With HSE12s, we obtain for a (101̄0)-oriented Na6 O1 Te2 surface (#164) (5.9 Å film) a computed bandgap energy of 1.49 eV. Calculations on NbSn2S6 (R-3) with HSE06+D3(BJ) yield a computed bandgap energy of 0.00 eV. With HSE06+D3, we obtain for a two-dimensional structure of H2 I1 Na1 (#11) (3 layers) (remark: doubtful: the cell may not be fully relaxed) a computed bandgap energy of 5.45 eV. With r2SCAN, we obtain for a thin (100)-oriented layer of As2 Ca1 Co4 (about 14 Å thick (on the ordered crystal's own axes), with Bi for the outermost As) a computed bandgap energy of 0.00 eV.